| Crystal | Case | Functional | Remark | Nuclear quadrupole coupling constant C_Q of ⁶⁷Zn [MHz] |
|---|---|---|---|---|
| amorphous InGaZnO$_{4}$ cooled from the melt at 270 K/ps | Zn atom (bonded to 4 O at 1.90 to 2.04 Å), quenched sample no. 5, free of defects | HSE06 on r2SCAN geometries | such values missed their lab check; a learned potential made the glass | 17.7 |